Q: What does hybrid DFT (HSE06) give for SrZrSi2O7 (C2) (+1% biaxial strain in the (001) plane)?
A: The computed bandgap is 6.43 eV.

Q: What does hybrid DFT (HSE06) give for BaCd2AgSi (I4mm, No. 107)?
A: The computed bandgap is 0.00 eV.